Simulation summary

[PBEsol] tetragonal Mo5Ru (P4/mmm): electronic density of states near the Fermi level (within about 0.2 eV) = 1.001 states/eV per atom
[PBEsol] orthorhombic Sc4SiGeS2 (Cmmm): electronic density of states near the Fermi level (within about 0.2 eV) = 0.239 states/eV per atom
[HSE06] tetragonal RhNi2Cu2Al5 (P4mm), -0.5% biaxial strain parallel to (001): electronic density of states near the Fermi level (within about 0.2 eV) = 0.221 states/eV per atom
[r²SCAN+rVV10] CoAgCu2Al6 (P3m1): electronic density of states near the Fermi level (within about 0.2 eV) = 0.175 states/eV per atom